{"formula": "W2SeO5", "sg": "I4/mmm", "xc": "HSE06", "formation energy [eV/atom]": -1.5}
{"formula": "trigonal InGeCrF₆", "sg": "P3", "xc": "r²SCAN+rVV10", "remark": "doubtful", "formation energy [eV/atom]": -2.5}